First-principles data

According to r²SCAN, H-type La$_{2}$Si$_{2}$O$_{7}$ has a ρ$_{calc}$ of 5.09 g/cm³, a ΔE vs. competing phases of -45 meV atom⁻¹ and a crystal binding energy relative to isolated atoms of 6.86 eV per atom. In experiments on La2Si2O7 (type G (pseudo-orthorhombic, P21/n), P21/c), the density is 4.61 g/cm³ (powder, 293 K, pycnometer).
According to r²SCAN, trigonal Ti$_{2}$CaN$_{3}$ (P$\bar{3}$m1) has a ρ$_{calc}$ of 4.58 g/cm³, a ΔE vs. competing phases of 14 meV atom⁻¹, a crystal binding energy relative to isolated atoms of 6.03 eV per atom and a Fermi-level density of states of 0.28 per eV per atom.
According to vdW-DF-cx, HfMoGe (Pnma) has a ρ$_{calc}$ of 11.44 g/cm³, a ΔE vs. competing phases of -36 meV atom⁻¹ and a Fermi-level density of states of 0.42 per eV per atom.
According to r2SCAN+rVV10, rhombohedral Ga$_{3}$Te (R$\bar{3}$m) has a ρ$_{calc}$ of 6.35 g/cm³, a ΔE vs. competing phases of 202 meV atom⁻¹, a crystal binding energy relative to isolated atoms of 2.91 eV per atom and a Fermi-level density of states of 0.38 per eV per atom.
At the r²SCAN level, cubic Nd$_{2}$SrO$_{4}$ (Fd$\bar{3}$m) shows a ρ$_{calc}$ of 5.60 g/cm³ and a ΔE vs. competing phases of 51 meV atom⁻¹.
According to r²SCAN, orthorhombic ordered Mg$_{0.5}$Cd$_{0.5}$Se (Pna2$_{1}$) has a ρ$_{calc}$ of 4.46 g/cm³, a ΔE vs. competing phases of 1 meV atom⁻¹ and a crystal binding energy relative to isolated atoms of 3.08 eV per atom.
According to r²SCAN, rhombohedral Ga$_{10}$ZnO$_{16}$ (R3m) has a ρ$_{calc}$ of 6.01 g/cm³, a ΔE vs. competing phases of 22 meV atom⁻¹ and a crystal binding energy relative to isolated atoms of 4.79 eV per atom.
At the r²SCAN level, tetragonal ThGeSe (I4/mmm) shows a ρ$_{calc}$ of 8.75 g/cm³, a ΔE vs. competing phases of -97 meV atom⁻¹, a crystal binding energy relative to isolated atoms of 5.56 eV per atom and a Fermi-level density of states of 0.16 per eV per atom. Experiment gives ThGeSe (phase not stated) a density of 8.75 g/cm³ (tetragonal, experimental density).
At the r²SCAN level, monoclinic PtKCs$_{6}$ (C2/c) shows a ρ$_{calc}$ of 2.36 g/cm³, a crystal binding energy relative to isolated atoms of 1.36 eV per atom and a Fermi-level density of states of 0.77 per eV per atom.
At the r2SCAN+rVV10 level, tetragonal GaNaTe2 (I4/mcm) shows a ρ$_{calc}$ of 5.08 g/cm³, a ΔE vs. competing phases of -2 meV atom⁻¹ and a crystal binding energy relative to isolated atoms of 2.99 eV per atom.
At the GGA-PBEsol level, tetragonal InCa$_{4}$O$_{5}$ (I4/m) shows a ρ$_{calc}$ of 4.27 g/cm³, a ΔE vs. competing phases of 98 meV atom⁻¹ and a Fermi-level density of states of 0.09 per eV per atom.
At the r²SCAN level, FeB-type YPt (Pnma) shows a ρ$_{calc}$ of 10.69 g/cm³, a ΔE vs. competing phases of -95 meV atom⁻¹, a crystal binding energy relative to isolated atoms of 6.25 eV per atom and a Fermi-level density of states of 0.57 per eV per atom.